First-principles data

titanium nitride (TiN) (space group Fm-3m, cubic), Sc dissolved, rich limits from the elemental reference phases or the onset of spontaneous vacancy formation, neglecting secondary compound phases; optB86b-vdW on r²SCAN geometries (remark: the same calculation in r2SCAN missed its lab check); equilibrium activation energy of diffusion by Ti vacancies, from its most stable site (Ti-rich): 6.37 eV; equilibrium activation energy of diffusion by Ti vacancies, from its most stable site (N-rich): 3.86 eV
titanium carbide (TiC) (space group Fm-3m, cubic), Be dissolved, rich limits from the elemental reference phases or the onset of spontaneous vacancy formation, neglecting secondary compound phases; r2SCAN (remark: this method missed its lab check; this route is in doubt); equilibrium activation energy of diffusion by Ti vacancies, from its most stable site (Ti-rich): 10.40 eV; equilibrium activation energy of diffusion by Ti vacancies, from its most stable site (C-rich): 8.70 eV
intermetallic RuTi (space group Pm-3m, cubic), Li dissolved, rich limits from the elemental reference phases or the onset of spontaneous vacancy formation, neglecting secondary compound phases; PBEsol on r²SCAN geometries (remark: the same calculation in r2SCAN missed its lab check; may not be converged with the cell's size; this route is in doubt); equilibrium activation energy of diffusion by Ti vacancies, from its most stable site (Ru-rich): 5.37 eV; equilibrium activation energy of diffusion by Ti vacancies, from its most stable site (Ti-rich): 8.04 eV
TiB2 (space group P6/mmm), dissolved Mg, rich limits set by the pure elements or spontaneous vacancies, ignoring other compounds; PBEsol on r²SCAN geometries (remark: the same calculation in r2SCAN missed its lab check; may not be converged with the cell's size; this route is in doubt); equilibrium activation energy of diffusion by Ti vacancies, from its most stable site (Ti-rich): 11.59 eV; equilibrium activation energy of diffusion by Ti vacancies, from its most stable site (B-rich): 8.20 eV
titanium silicide (TiSi2) (space group Fddd, orthorhombic), Os dissolved, rich limits from the elemental reference phases or the onset of spontaneous vacancy formation, neglecting secondary compound phases; PBEsol on r²SCAN geometries (remark: the same calculation in r2SCAN missed its lab check); equilibrium activation energy of diffusion by Ti vacancies, from its most stable site (Ti-rich): 8.40 eV; equilibrium activation energy of diffusion by Ti vacancies, from its most stable site (Si-rich): 6.39 eV